First-principles data

MACE-MPA-0 (machine-learned potential) predicts that Ni3Cu3Sn2 in Pm, No. 6 (under uniaxial strain of +0.75% in the [001] direction) has a strain-induced change in total energy of 0.289 meV/atom and a σ (uniaxial, tension positive) of 0.892 GPa. PBE gives Ag6SnSb in Pmm2, No. 25 (under biaxial strain of +3% in the (001) plane) (remark: doubtful) a strain-induced change in total energy of 9.818 meV/atom. rigid-ion Morse (force field) predicts that ordered Sn0.25Si0.75O2 in C2/m, No. 12 (ε_biax = +2% in the (010) plane, all other strains zero) has a strain-induced change in total energy of 13.16 meV/atom and a mean in-plane stress (negative in compression) of 10.78 GPa. r²SCAN gives Ba2TiSnO6 in P4/mmm (+2% uniaxial strain along [001]) a strain-induced change in total energy of 3.649 meV/atom and a σ (uniaxial, tension positive) of 4.487 GPa. PET-OMat-S (machine-learned potential) predicts that PdNiSi2 in Pmm2, No. 25 (under uniaxial strain of -1.5% in the [001] direction) (remark: doubtful) has a strain-induced change in total energy of 1.886 meV/atom and a σ (uniaxial, tension positive) of -3.360 GPa. CHGNet 0.3.0+D3(BJ) (machine-learned potential) gives ScInAl4N6 in Cm (+1.5% biaxial strain in the (001) plane) a strain-induced change in total energy of 4.191 meV/atom and a mean in-plane stress (negative in compression) of 3.650 GPa. EAM (force field) predicts that TaW2Mo2 in C2/m (-0.8% biaxial strain in the (001) plane) has a strain-induced change in total energy of 2.984 meV/atom and a mean in-plane stress (negative in compression) of -3.718 GPa. MEAM (force field) gives MnFe2CoNi8 in P4/mmm (-1.5% uniaxial strain along [001]) a strain-induced change in total energy of 1.399 meV/atom and a σ (uniaxial, tension positive) of -2.649 GPa. rev-vdW-DF2 gives ordered MoTe1.75S0.25 in Cm, No. 8 (under biaxial strain of +3% in the (001) plane) (remark: doubtful) a strain-induced change in total energy of 10.68 meV/atom. EAM (force field) gives hcp metallic silver (under biaxial strain of -0.75% in the (11-20) plane) a strain-induced change in total energy of 0.907 meV/atom and a mean in-plane stress (negative in compression) of -1.109 GPa. LDA gives yttrium monoaluminate (YAlO3) in R-3c, No. 167 (under biaxial strain of +1.5% in the (0001) plane) a strain-induced change in total energy of 7.050 meV/atom and a mean in-plane stress (negative in compression) of 7.503 GPa. PET-OMat-S (machine-learned potential) predicts that TiTaW2Co12 in Amm2, No. 38 (under biaxial strain of +1.5% in the (001) plane) has a strain-induced change in total energy of 7.597 meV/atom and a mean in-plane stress (negative in compression) of 6.755 GPa. PET-OMat-S (machine-learned potential) predicts that VHfCN in R3m, No. 160 (under uniaxial strain of +1% in the [1-100] direction) has a strain-induced change in total energy of 1.203 meV/atom and a σ (uniaxial, tension positive) of 3.627 GPa. LDA gives ordered Hg0.5Zn0.5S0.5Se0.5 in R3m, No. 160 (uniaxial ε_[0001] = -3.6%, ε⊥ = 0) a strain-induced change in total energy of 12.26 meV/atom and a σ (uniaxial, tension positive) of -4.861 GPa. BLYP predicts that caesium silver antimony chloride double perovskite (+1.8% shear deformation between [110] and [001]) has a strain-induced change in total energy of 0.291 meV/atom and a shear stress component of 0.132 GPa. Tersoff (force field) gives Ge4Si3 in R3m, No. 160 (under biaxial strain of -3.6% in the (0001) plane) a strain-induced change in total energy of 36.15 meV/atom and a mean in-plane stress (negative in compression) of -7.845 GPa.